Calculated properties

## InBiOTe (P4/nmm, No. 129), cell parameters taken from AgBiOTe
PBEsol results
density of states within about 0.2 eV of the Fermi level: 0.443 states/eV per atom

## sodium lithium indium telluride NaLiIn2Te2 (P-3m1, No. 164)
PBE results
density: 4.720 g/cm³
mean distance to the nearest neighbour: 3.270 Å
lattice constant a: 5.477 Å
lattice constant c: 6.970 Å
mean distance from the In site to its 3 nearest neighbours: 3.163 Å

## MnTe (P63/mmc), +0.75% shear strain between [0001] and [1-100]
PBEsol results
remark: doubtful
density of states within about 0.2 eV of the Fermi level: 0.351 states/eV per atom

## TiGeN2O (Cm, No. 8)
PBEsol results
electron effective mass: 1.51 electron masses

## InB2AsBi2 (Cm)
r2SCAN results
formation energy: 0.47 eV per atom

## TiTaGe2Si2 (F222, No. 22)
PET-OMAD-S (machine-learned potential) results
remark: without LO-TO splitting
highest zone-center phonon: 371 cm⁻¹

## Rb6OBr4 (R-3c, No. 167)
HSE06+D3(BJ) results
calculated smallest direct gap: 2.635 eV

## rock-salt ScP
PET-OMAD-S (machine-learned potential) results
longitudinal speed of sound in a polycrystal: 7.162 km/s
transverse speed of sound in a polycrystal: 4.150 km/s
elastic Debye temperature: 522.7 K

## GeSn2N4 (P21/m)
PET-OMat-S (machine-learned potential) results
volume: 15.6 Å³ per atom

## iron cobalt nickel boride Fe3Co2NiB2 (P21, No. 4)
PBE results
magnetic moment: 1.15 μB per atom

## ordered Ge0.625Si0.375 (R3m, No. 160), +2.25% uniaxial strain parallel to [0001]
GFN1-xTB (tight binding) results
remark: doubtful: the gap is so narrow that the bands may be inverted
hole mass (harmonic mean over directions): 0.137 m_e

## Sn2ZrTiO6 (P4mm)
SCAN results
remark: doubtful: it includes the strain energy of another functional's geometry
energy relative to the Amm2 structure: -12.04 meV/atom

## Bi3TeSe2 (P-3m1, No. 164)
PET-OMat-S+D3(BJ) (machine-learned potential) results
lowest optical phonon at the zone centre (negative if imaginary): 19.00 cm⁻¹

## AlB2P2As (P3m1), +3% biaxial strain in the (10-10) plane, other dimensions held
r2SCAN results
density of states within about 0.2 eV of the Fermi level: 0.084 states/eV per atom
energy relative to the unstrained cell: 24.96 meV/atom
mean in-plane stress, positive in tension: 8.311 GPa

## 2H-Ge, -1.2% (0001) biaxial strain
PBEsol results
strain normal to the (0001) plane: 0.437 %

## ordered In0.75Al0.25N (R3m, No. 160), +0.8% (0001) biaxial strain
GFN1-xTB (tight binding) results
volume: 16.2 Å³ per atom

## Ge3Si3N8 (Pm), at 6 GPa
PBEsol results
lattice constant a: 7.737 Å
lattice constant b: 2.971 Å
lattice constant c: 7.767 Å
density: 4.431 g/cm³
mean distance to the nearest neighbour: 1.748 Å
shortest distance from Ge to its first shell of neighbours: 1.798 Å

## KCaZrBiO6 (F-43m)
PBEsol results
lowest optical phonon at the zone centre (negative if imaginary): -194.2 cm⁻¹

## vanadium bromide VBr2 (P-3m1, No. 164), cell parameters taken from VI2
LDA (VWN) results
magnetic moment: 1.00 μB per atom

## ordered Ta0.5Nb0.5C (P-6m2, No. 187)
r2SCAN results
remark: without LO-TO splitting
highest zone-center phonon: 681 cm⁻¹

## ordered ZnS0.5Se0.5 (P-4m2, No. 115), +0.8% (110) biaxial strain
PET-OMat-S+D3(BJ) (machine-learned potential) results
volume: 21.1 Å³ per atom

## Li2MgSi2O6 (R-3, No. 148)
MACE-MPA-0 (machine-learned potential) results
formation energy: -2.50 eV per atom

## cadmium copper oxide CdCu2O3 (P3m1, No. 156), -0.8% (0001) biaxial strain
PBEsol results
lattice constant a: 3.243 Å
lattice constant c: 16.43 Å
density: 6.383 g/cm³
mean distance to the nearest neighbour: 1.985 Å
shortest distance from O to its first shell of neighbours: 1.904 Å
longest distance from O to its first shell of neighbours: 2.189 Å

## lutetium gallium aluminum oxide LuGaAl2O6 (C2/m, No. 12)
PBEsol results
formation energy: -2.83 eV per atom

## Au2SiS3 (Cc, No. 9)
PBE results
volume: 27.1 Å³ per atom

## Cr3Fe3GaBi intermetallic (Pm, No. 6), -1.5% uniaxial strain parallel to [100]
PBEsol results
remark: doubtful
volume: 13.0 Å³ per atom

## A15 V3Sb (Pm-3n, No. 223)
PBE results
formation energy: -0.22 eV per atom

## RuV2NbO8 (Cm), +2.25% uniaxial strain along [001]
PBEsol results
lattice constant a: 12.08 Å
lattice constant b: 3.847 Å
lattice constant c: 6.548 Å
density: 4.855 g/cm³
mean distance to the nearest neighbour: 1.833 Å
shortest distance from Nb to its first shell of neighbours: 1.794 Å

## SnGe2SiO8 (Pm)
PBE+D3 results
calculated smallest direct gap: 1.611 eV

## BiSbS2I2 (Pmn21), +1.5% uniaxial strain along [100]
PBE+D3(BJ) results
lattice constant a: 4.162 Å
lattice constant b: 8.416 Å
lattice constant c: 10.10 Å
density: 6.090 g/cm³
mean distance to the nearest neighbour: 2.770 Å
shortest distance from Bi to its first shell of neighbours: 2.640 Å

## GaAlN2 (Pmn21)
B3LYP+D3(BJ)-ATM results
calculated band gap: 4.29 eV

## nickel arsenide NiAs2 (C2/c, No. 15)
r2SCANh results
remark: doubtful: the k-points may have missed a band edge, or a crossing of bands
calculated smallest direct gap: 1.366 eV
measured: NiAs2 (β, rammelsbergite, marcasite type, Pnnm): band gap 0.05 eV (ceramic, approximate thermal gap from 400-500 K data, sintered sample, resistivity versus temperature)